DFT results

With GGA-PBE, we obtain for the (001) surface of beta-MoGe2 (I4/mmm) (4.1 Å film) a density of states within about 0.2 eV of the Fermi energy of 1.329 states/eV per atom.
With GGA-PBEsol, we obtain for rhombohedral nickel sulphide (112̄0) (9.4 Å film) a density of states within about 0.2 eV of the Fermi energy of 0.475 states/eV per atom.